Simulation summary

| Compound | Symmetry | System | Functional | Remark | Result |
|---|---|---|---|---|---|
| quartz (silicon(IV) oxide) | P3₂21, #154 | point defect Oᵢ, charge -2, C1 symmetry, local vibrational mode: the only one, mainly a stretch of Si-O, in a phonon gap | r2SCAN | its lab check passed, but had no case like this; may lie within the host's longitudinal optical band | harmonic vibrational frequency 897 cm⁻¹; vibrational wavenumber in the harmonic approximation using a cell with 72 sites and a single k point 927 cm⁻¹; harmonic frequency with one ²⁸Si atom 1.67 Å from the defect's O replaced by ³⁰Si 889 cm⁻¹ |
| diamond cubic elemental silicon | - | Te_Si-Oᵢ, charge 0, Cs symmetry, local vibrational mode: the highest of 2, an asymmetric Si-O-Si stretch | HSE06 at r²SCAN's lattice | - | vibrational wavenumber in the harmonic approximation using a cell with 64 sites and a single k point 1123 cm⁻¹ |